Computed values

[hybrid DFT (HSE06)] monoclinic La3 N1 O1 S2 (space group C2/m): calculated smallest direct gap = 2.954 eV
[DFT-PBEsol] HoCuS2 (space group Pnma), (100) surface, 6.7 Å film (remark: not the ground state): surface energy γ = 0.56 J/m²
[hybrid DFT (HSE06)] monoclinic Al7 Ga5 (space group C2/m), neutral missing Ga atom (next to 8 Al and 4 Ga), cell size N_atoms = 36: average DOS within approximately ±0.4 eV of the Fermi level = 0.361 states/eV per atom
[DFT (r2SCAN)] trigonal Al1 As2 Ga1 (space group P3m1), Si dopant on an Al site (site 3 of 3), 1 out of 9: energy of substitution = 2.16 eV
[r2SCAN+SOC] orthorhombic Ga1 Ir1 La1 Y1 (010) surface (space group Amm2), film thickness 4.2 Å: vacuum work function = 2.27 eV
[DFT-PBEsol] CuGeO3 (space group P21/c), (010) surface, 6.8 Å film: surface energy γ = 0.95 J/m²
[BEEF-vdW] Zn2SiO4-V (space group Imma), Ge substituting for Si, 1 in 4 (remark: doubtful: it includes the strain energy of another functional's geometry): energy of substitution = 3.18 eV
[r2SCAN+D3(BJ)-ATM] rhombohedral N3 Y4 (11-20) surface (space group R-3m), film thickness 6.9 Å: average DOS within approximately ±0.2 eV of the Fermi level = 0.746 states/eV per atom